First-principles data

We ran PBEsol ΔSCF on r2SCAN+rVV10 geometries on a surface Zr atom (bonded to 6 O, and to Cl of the adsorbate; 1.1 Å below the adsorbate-free surface's top heavy atom) beside reacted SiMe3Cl (split into C3H9Si (on O) and Cl (on Zr)) on hydroxylated m-ZrO2(001) at a bridging OH coverage of 7.5 nm⁻² (adsorption density 0.93 nm⁻²) (remark: its lab check passed, but had no case like this; its calibration, in a metal, may not carry over; other products may be lower; less sure for a transition metal in a compound) and found that its Zr 3d5/2 binding energy (referenced to the vacuum level of the adsorbate-free surface, calibrated to one measured line) is 186.14 eV.